{"formula": "gallium on the aluminum site near the Al2O3/GaN(0001) interface", "case": "depth 4.9 Å in a-Al2O3 from interface 2 with the N face (000-1) of GaN, site with 5 O neighbours", "xc": "TASK", "remark": "one site in one model; includes a wider rearrangement of the stack; not converged with the cell's size; the same calculation in HSE06 missed its lab check", "effective correlation energy U_eff at charge state -1 [eV]": -1.69}
{"formula": "interstitial oxygen near the interface between amorphous HfO2 and monolayer MoS2", "case": "a-HfO2 side, 3.7 Å from interface 2, nearest neighbors 1 Hf and 1 O (q = +1), 3 Hf (q = -2)", "xc": "HSE06+D3(BJ)", "remark": "one site in one model; the defect moves or rebonds away from this site; not converged with the cell's size; its depth differs with its charge; this method missed its lab check", "effective correlation energy U_eff at charge state 0 [eV]": 2.24, "effective correlation energy U_eff at charge state -1 [eV]": -1.31}
{"formula": "vacancy on a W site near the interface of amorphous HfO2 on monolayer WS2", "case": "3.1 Å into monolayer WS2 from interface 2, site bonded to 6 S", "xc": "HSE06+D3(BJ)", "remark": "one site in one model; the carrier is trapped on other atoms nearby; this method missed its lab check", "effective correlation energy U_eff at charge state -1 [eV]": 0.58, "effective correlation energy U_eff at charge state -2 [eV]": 0.52}
{"formula": "interstitial O at the interfaces of SiO2 on both polar surfaces of GaN", "case": "5.1 Å into the GaN from interface 2, the N face, (000-1), of GaN against SiO2, bonded to 4 Ga at charge +2, bonded to 3 Ga at charge -2", "xc": "HISS", "remark": "one site in one model; includes a wider rearrangement of the stack; the defect moves or rebonds away from this site; the same calculation in HSE06 missed its lab check", "effective correlation energy U_eff at charge state +1 [eV]": 0.11, "effective correlation energy U_eff at charge state 0 [eV]": 1.89}
{"formula": "interstitial H near the SiO2/Si(001) interface", "case": "on the a-SiO2 side, 2.7 Å from interface 1, bonds: 1 O at charge +1, 1 Si at charge -1", "xc": "TASK", "remark": "one site in one model; its depth differs with its charge; the same calculation in HSE06 missed its lab check", "effective correlation energy U_eff at charge state 0 [eV]": -1.00}
{"formula": "O interstitial near the amorphous HfO2/amorphous In3GaZn2O8 interface", "case": "a-HfO2 side, 5.9 Å from interface 1, nearest neighbors 2 Hf and 1 O (q = +2), 3 Hf (q = -2)", "xc": "TASK", "remark": "one site in one model; includes a wider rearrangement of the stack; the defect moves or rebonds away from this site; not converged with the cell's size; its depth differs with its charge; the same calculation in HSE06 missed its lab check", "effective correlation energy U_eff at charge state -1 [eV]": -0.78}
{"formula": "Ga substituting for Hf near the a-HfO2/a-InGaZn4O7 interface", "case": "6-coordinated site (all O) in amorphous HfO2, 6.0 Å away from interface 2", "xc": "HISS", "remark": "one site in one model; involves a charge at which the stack's own anions bond to each other; not converged with the cell's size; the same calculation in HSE06 missed its lab check", "effective correlation energy U_eff at charge state +2 [eV]": 0.13}
{"formula": "In vacancy near the interface of Al2O3 on cation-terminated In0.5Ga0.5As(001)", "case": "3.3 Å into the In0.5Ga0.5As from interface 2, the lower cation-terminated (001) face of In0.5Ga0.5As against Al2O3, at a site bonded to 4 As", "xc": "TASK", "remark": "one site in one model; the defect moves or rebonds away from this site; includes a wider rearrangement of the stack; the same calculation in HSE06 missed its lab check", "effective correlation energy U_eff at charge state +1 [eV]": 0.74, "effective correlation energy U_eff at charge state 0 [eV]": -0.48}
{"formula": "H_i near the a-Al2O3/bixbyite In2O3(001) interface", "case": "on the a-Al2O3 side, 4.9 Å from interface 2, bonds: 1 O at charge +1, 2 Al at charge -1", "xc": "r2SCAN", "remark": "one site in one model; its depth differs with its charge; the same calculation in HSE06 missed its lab check", "effective correlation energy U_eff at charge state 0 [eV]": -2.79}
{"formula": "N substituting for O near the a-HfO2/a-SiO2 interface", "case": "3-coordinated site (all Hf) in amorphous HfO2, 1.3 Å away from interface 1", "xc": "HSE06", "remark": "one site in one model; includes a wider rearrangement of the stack; not converged with the cell's size; this method missed its lab check", "effective correlation energy U_eff at charge state +1 [eV]": -0.44, "effective correlation energy U_eff at charge state 0 [eV]": -0.12}
{"formula": "oxygen vacancy close to the interface between amorphous SiO2 and (-201) β-Ga2O3", "case": "site 1.7 Å inside β-Ga2O3, measured from interface 1, coordinated by 3 Ga", "xc": "TASK", "remark": "one site in one model; a nearby site is lower; a lower state of another sort isn't counted; not converged with the cell's size; the same calculation in HSE06 missed its lab check", "effective correlation energy U_eff at charge state +1 [eV]": -0.09}
{"formula": "silicon vacancy near the interface of ZrO2/SiO2 on the (001) surface of Si", "case": "Si side of interface 1 (upper Si(001) face adjoining SiO2), depth 7.2 Å, site with 4 Si neighbors", "xc": "r2SCAN", "remark": "one site in one model; a nearby site is lower; a lower state of another sort isn't counted; the defect moves or rebonds away from this site; not converged with the cell's size; the same calculation in HSE06 missed its lab check", "effective correlation energy U_eff at charge state -1 [eV]": 0.21}
{"formula": "Ga vacancy point defect near the junction of GaN(0001) and Al0.5Ga0.5N lattice-coherent with it in the plane", "case": "4.1 Å into Al0.5Ga0.5N from interface 1, Ga-face (0001) GaN against Al0.5Ga0.5N, site bonded to 4 N", "xc": "TASK", "remark": "one site in one model; the defect moves or rebonds away from this site; not converged with the cell's size; the same calculation in HSE06 missed its lab check", "effective correlation energy U_eff at charge state +3 [eV]": 0.96}
{"formula": "an O vacancy near the interface of amorphous La2O3 on amorphous HfO2", "case": "0.5 Å into the amorphous HfO2 from interface 1, at a site bonded to 2 Hf + 2 La", "xc": "r2SCAN", "remark": "one site in one model; the same calculation in HSE06 missed its lab check", "effective correlation energy U_eff at charge state 0 [eV]": 0.50, "effective correlation energy U_eff at charge state -1 [eV]": 0.24}
{"formula": "near-interface N vacancy in Si4O5N2/Si(001)", "case": "3-coordinated site (all Si) in amorphous Si4O5N2, 3.0 Å away from interface 2", "xc": "HISS", "remark": "one site in one model; the defect moves or rebonds away from this site; its rebonding leaves an atom further out short of a bond; the same calculation in HSE06 missed its lab check", "effective correlation energy U_eff at charge state 0 [eV]": 0.19}
{"formula": "Si vacancy near the SiO2/Si0.75Ge0.25(001) interface (Si0.75Ge0.25 strained to Si)", "case": "z = 7.8 Å into Si0.75Ge0.25, with z = 0 at interface 1, site surrounded by 1 Ge and 3 Si nearest neighbours", "xc": "r2SCAN", "remark": "one site in one model; the same calculation in HSE06 missed its lab check", "effective correlation energy U_eff at charge state +1 [eV]": 0.23, "effective correlation energy U_eff at charge state 0 [eV]": 0.53, "effective correlation energy U_eff at charge state -1 [eV]": 0.28, "effective correlation energy U_eff at charge state -2 [eV]": 0.50}
{"formula": "O vacancy near the interface of orthorhombic HfO2(100) on amorphous Al2O3", "case": "0.1 Å into orthorhombic HfO2 from interface 2, site bonded to 1 Al + 2 Hf", "xc": "HISS", "remark": "one site in one model; the same calculation in HSE06 missed its lab check", "effective correlation energy U_eff at charge state +1 [eV]": -0.66, "effective correlation energy U_eff at charge state 0 [eV]": 1.63}
{"formula": "oxygen interstitial defect in amorphous In-Ga-Zn oxide of metal composition In:Ga:Zn = 5:1:6", "case": "at a site where it rests at charge 0 as a peroxide ion, with O bonded to In at 2.17 Å, Zn at 2.21 Å, In at 2.55 Å, and O bonded to In at 2.13 Å, In at 2.38 Å, In at 2.41 Å", "xc": "r2SCAN", "remark": "a learned potential made the glass; not checked against measurements, and a related check on crystals missed; a single hole may be bound too weakly; one site in one model; a lower form of another sort isn't counted", "correlation energy U [eV]": -0.54}
{"formula": "N-for-O substitution in amorphous Ga-Zn oxide with 1 Ga to every 1 Zn", "case": "site: O, original bonds: O–Ga 1.85 Å, O–Ga 1.86 Å, O–Ga 1.87 Å", "xc": "r2SCAN", "remark": "a learned potential made the glass; not checked against measurements, and a related check on crystals missed; a single hole may be bound too weakly; one site in one model", "correlation energy U [eV]": 0.41}
{"formula": "oxygen interstitial (O_i) in the vicinity of the SiO2–4H-SiC(1-100) interface", "case": "0.0 Å deep in the 4H-SiC at interface 2, +1 charge state bonded to 1 C + 1 Si, -2 charge state bonded to 2 Si", "xc": "HSE06", "remark": "one site in one model; its rebonding leaves an atom further out short of a bond; the defect moves or rebonds away from this site; its depth differs with its charge; this method missed its lab check", "effective correlation energy U_eff at charge state -1 [eV]": -0.89}
{"formula": "O interstitial near the amorphous SiO2/amorphous InGaZnO4 interface", "case": "site 5.7 Å into a-InGaZnO4 as measured from interface 1, bonding partners 1 In + 1 O + 1 Zn and 2 Ga + 1 In + 1 Zn in charge states +2 and -2, respectively", "xc": "TASK", "remark": "one site in one model; includes a wider rearrangement of the stack; the defect moves or rebonds away from this site; not converged with the cell's size; its depth differs with its charge; the same calculation in HSE06 missed its lab check", "effective correlation energy U_eff at charge state -1 [eV]": -0.36}
{"formula": "O interstitial near the amorphous Al2O3/amorphous InGa3Zn2O8 interface", "case": "5.8 Å from interface 1 on the amorphous InGa3Zn2O8 side, 1 O neighbours at q = +2, 1 Ga, 2 In and 1 Zn neighbours at q = -2", "xc": "r2SCAN", "remark": "one site in one model; the defect moves or rebonds away from this site; its depth differs with its charge; the same calculation in HSE06 missed its lab check", "effective correlation energy U_eff at charge state 0 [eV]": 0.66, "effective correlation energy U_eff at charge state -1 [eV]": -0.61}
{"formula": "interstitial O near the interface of Hf0.5Zr0.5O2/SiO2 on Si(001)", "case": "0.6 Å into the Si from interface 1, the upper (001) face of Si against SiO2, bonded to 2 Si at charge 0, bonded to 2 Si at charge -2", "xc": "HISS", "remark": "one site in one model; its rebonding leaves an atom further out short of a bond; the defect moves or rebonds away from this site; not converged with the cell's size; its depth differs with its charge; the same calculation in HSE06 missed its lab check", "effective correlation energy U_eff at charge state -1 [eV]": -1.08}
{"formula": "interstitial H near the interface of Al2O3 on Ge(001)", "case": "3.9 Å into the Ge from interface 1, the upper (001) face of Ge against Al2O3, bonded to 2 Ge at charge +1, bonded to 1 Ge at charge -1", "xc": "TASK", "remark": "one site in one model; the same calculation in HSE06 missed its lab check", "effective correlation energy U_eff at charge state 0 [eV]": 0.03}
{"formula": "a Si vacancy near the interface of HfSiO4 on Si(001)", "case": "8.6 Å into the Si from interface 1, the upper (001) face of Si against HfSiO4, at a site bonded to 4 Si", "xc": "TASK", "remark": "one site in one model; a nearby site is lower; a lower state of another sort isn't counted; the same calculation in HSE06 missed its lab check", "effective correlation energy U_eff at charge state +1 [eV]": 0.32}
{"formula": "missing In atom near the Al2O3/InP(001) interface, In-terminated on the InP side", "case": "at 1.2 Å into InP off interface 1, the cation-terminated InP (001) upper face bordering Al2O3, with bonds to 2 O and 2 P", "xc": "HSE06", "remark": "one site in one model; the defect moves or rebonds away from this site; this method missed its lab check", "effective correlation energy U_eff at charge state -1 [eV]": 0.64}
{"formula": "V_N near the Si3N4/GaN interface on the polar faces of GaN", "case": "depth 2.2 Å in a-Si3N4 from interface 2 with the N face (000-1) of GaN, site with 3 Si neighbours", "xc": "TASK", "remark": "one site in one model; a nearby site is lower; a lower state of another sort isn't counted; its rebonding leaves an atom further out short of a bond; not converged with the cell's size; the same calculation in HSE06 missed its lab check", "effective correlation energy U_eff at charge state +2 [eV]": -0.66}
{"formula": "interstitial O in amorphous In2O3", "case": "at a site where it rests at charge 0 as a peroxide ion, with O bonded to In at 2.20 Å, In at 2.49 Å, In at 2.58 Å, In at 2.65 Å, and O bonded to In at 2.21 Å, In at 2.27 Å, In at 2.31 Å", "xc": "r2SCAN", "remark": "a learned potential made the glass; not checked against measurements, and a related check on crystals missed; a single hole may be bound too weakly; one site in one model; a lower form of another sort isn't counted", "correlation energy U [eV]": -0.76}
{"formula": "a Si vacancy near the interface of HfO2 on Si(001)", "case": "8.5 Å into the Si from interface 2, the lower (001) face of Si against HfO2, at a site bonded to 4 Si", "xc": "HISS", "remark": "one site in one model; a nearby site is lower; a lower state of another sort isn't counted; the same calculation in HSE06 missed its lab check", "effective correlation energy U_eff at charge state +1 [eV]": 0.53, "effective correlation energy U_eff at charge state 0 [eV]": 0.50, "effective correlation energy U_eff at charge state -1 [eV]": 0.54}
{"formula": "interstitial O in amorphous In-Ga-Zn oxide (In:Ga:Zn = 1:1:2)", "case": "at a site where it rests at charge 0 as a peroxide ion, with O bonded to Ga at 1.93 Å, Zn at 2.04 Å, and O bonded to Ga at 1.89 Å, Zn at 1.97 Å", "xc": "r2SCAN", "remark": "a learned potential made the glass; not checked against measurements, and a related check on crystals missed; a single hole may be bound too weakly; one site in one model; includes a lasting rearrangement of the glass; the holes would rather be in the valence band", "correlation energy U [eV]": 0.63}
{"formula": "near-interface Ga vacancy, Al2SiO5 on (0001) GaN", "case": "GaN (000-1) N-face against Al2SiO5, interface 2, 1.5 Å into GaN, site bonded to 4 N", "xc": "HSE06", "remark": "one site in one model; not converged with the cell's size; this method missed its lab check", "effective correlation energy U_eff at charge state -2 [eV]": 0.94}
{"formula": "V_Ga near the interface of Si3N4 on polar Al0.25Ga0.75N surfaces", "case": "3.2 Å into the Al0.25Ga0.75N from interface 1, the metal face, (0001), of Al0.25Ga0.75N against Si3N4, site bonded to 4 N", "xc": "TASK", "remark": "one site in one model; a broken-symmetry spin state; the same calculation in HSE06 missed its lab check", "effective correlation energy U_eff at charge state 0 [eV]": 0.80}